Computed values

Task: estimate the r2SCAN result for Heusler LuNi2Sn [Fm-3m].
Answer: volume-normalized absorption cross-section of a small spherical particle in water, averaged over λ = 700–1350 nm 5.7 μm² per μm³ and volume-normalized absorption cross-section of a small spherical particle in water, averaged over λ = 400–700 nm 19.9 μm² per μm³

Q: What does r2SCAN give for monoclinic C2HfN8Th3 [C2]?
A: The formation energy is -1.3 eV per atom.